First-principles data

1. gas-phase dissociation Pd(allyl)(OH)⁻ → Pd(OH) + allyl⁻: ωB97M-V//ωB97X-D3(BJ) (remark: not checked against measurements; unsure, as CCSD(T) disagrees) D(0 K) 3.06 eV